ilmenite lithium metaniobate, biaxially strained by -1% in the (11-20) plane | MGGAC | calculated minimum direct band gap: 4.632 eV [experiment: unstrained LiNbO3 (R3c): smallest direct gap 4.3 eV (single crystal, 298 K, direct transition)]